[PBEsol] Ti3SrBa2O9 (Amm2): calculated lowest direct bandgap = 2.299 eV
[PBE] MoW3O12 (P4): enthalpy of formation = -2.2 eV/atom
[r²SCAN] SnSiGe2 (P3m1), P3m1 order with 25% unlike pairs: density of states N(E) averaged over approximately E_F ± 0.4 eV = 0.052 states/eV per atom
[PBE] Ga5As3Sb2 (Cm), -2.25% biaxial strain in the (001) plane, other dimensions held: nearest-neighbor distance averaged over all atoms = 2.501 Å, shortest bond length from As to its first coordination sphere = 2.465 Å, longest As–neighbour distance in the first coordination sphere = 2.492 Å